First-principles data

r2SCAN+rVV10 run on (1,3-cyclohexadiene)(methylcyclopentadienyl)iridium adsorbed on bare Ir(111), coverage 0.98 per nm², intact (remark: partly dissociated, with a bond stretched by over 18%) finished: net Bader charge on the adsorbate = 0.14 e, work function change on adsorption = -2.17 eV
r2SCAN+rVV10 run on benzotriazole adsorbed on bare W(110), coverage 0.88 per nm², intact finished: net Bader charge on the adsorbate = -1.95 e, work function change on adsorption = -1.06 eV
rev-vdW-DF2 run on CH3C(C)C(CH2)O adsorbed on Ru(0001) finished: net Bader charge on the adsorbate = -1.01 e, work function change on adsorption (one adsorbate per 1.02 nm²) = -0.45 eV, highest harmonic wavenumber of the adsorbate = 3078 cm-1
rev-vdW-DF2 run on CHCHCHCHCHO on Mo(110) finished: net Bader charge on the adsorbate = -1.88 e, work function change on adsorption (one adsorbate per 1.12 nm²) = -0.57 eV, highest harmonic wavenumber of the adsorbate = 3065 cm-1
r2SCAN+rVV10 run on Si(nPr)(OMe)3 adsorbed on amorphous SiO2 with 4.1 Si-CH3 per nm², coverage 0.69 per nm², intact (remark: one small patch, and a learned potential made the glass) finished: net Bader charge on the adsorbate = 0.00 e, vacuum level shift on adsorption = 0.05 eV
rev-vdW-DF2 run on MoF adsorbed on Si-terminated tetragonal MoSi2(112) precovered with 12.1 F per nm², 1.24 nm² cell (remark: the surface itself rearranges; may include a further rebuilding of the surface) finished: net Bader charge on the adsorbate = 0.20 e, work function change on adsorption = 0.11 eV, highest harmonic wavenumber of the adsorbate = 648 cm-1
r2SCAN+rVV10 run on trisilylamine adsorbed on Si(100)-(2×1), with one Cl on each dimer atom, coverage 0.85 per nm², intact finished: net Bader charge on the adsorbate = 0.02 e, vacuum level shift on adsorption = 0.03 eV
rev-vdW-DF2 run on CH2NH2/CoSi2(110) with mixed Co/Si termination finished: net Bader charge on the adsorbate = -0.68 e, work function change on adsorption (one adsorbate per 1.21 nm²) = -0.72 eV, highest harmonic wavenumber of the adsorbate = 3334 cm-1
r2SCAN+rVV10 run on AlHMe2 adsorbed on bare TiN(100), coverage 0.86 per nm², intact finished: net Bader charge on the adsorbate = 0.07 e, work function change on adsorption = 0.22 eV
r2SCAN+rVV10 run on NMe3 adsorbed on hydroxylated monoclinic ZrO2(-111), with 4.5 bridging OH per nm², coverage 0.75 per nm², intact finished: net Bader charge on the adsorbate = 0.04 e, vacuum level shift on adsorption = -0.30 eV
rev-vdW-DF2 run on surface-bound CH3C(O)CHC(CH2)O on aluminum-terminated θ-CuAl2(001) finished: net Bader charge on the adsorbate = -3.21 e, work function change on adsorption (one adsorbate per 1.46 nm²) = -0.16 eV, highest harmonic wavenumber of the adsorbate = 3071 cm-1
rev-vdW-DF2 run on N(CH3)2 adsorbed on the Si-terminated C54-TiSi2(111) surface precovered with 8.8 Si atoms/nm², 1.36 nm² cell finished: net Bader charge on the adsorbate = -0.71 e, work function change on adsorption = -0.44 eV, highest harmonic wavenumber of the adsorbate = 2999 cm-1
r2SCAN+rVV10 run on SiMe3(NEt2) adsorbed on hydroxylated α-Al2O3(0001), with 15.3 bridging OH per nm², coverage 0.73 per nm², intact finished: net Bader charge on the adsorbate = 0.01 e, vacuum level shift on adsorption = -0.05 eV
rev-vdW-DF2 run on RhCl on Rh(111) with 6.0 preadsorbed Cl atoms per nm², 1.01 nm² cell (remark: an adsorbed state may be short-lived) finished: net Bader charge on the adsorbate = -0.08 e, work function change on adsorption = 0.54 eV, highest harmonic wavenumber of the adsorbate = 381 cm-1
r2SCAN+rVV10 run on octafluorocyclobutane adsorbed on bare NiSi(010), in the setting Pnma, whose b is the shortest axis, coverage 0.89 per nm², intact (remark: the thin slab distorts; the surface is metastable, as it has a lower form; at best metastable, as a reacted form is lower in r2SCAN+rVV10) finished: net Bader charge on the adsorbate = -0.08 e, work function change on adsorption = -0.14 eV